With HSE06 hybrid DFT, we obtain for the H_i-Ti_Si complex in beta-Si3N4 (P6_3/m) (charge 0, spin 1/2, about Cs symmetry, nucleus: Si with 4 N at 1.73 to 1.74 Å, 4.64 Å from the atom with the most spin) (remark: the isotropic part lacks core polarization) an eigenvalue of A(²⁹Si) closest to zero of -3.83 MHz, a ²⁹Si principal hyperfine coupling constant (intermediate in magnitude) of -3.95 MHz and a ²⁹Si A-tensor eigenvalue of greatest magnitude of -5.06 MHz.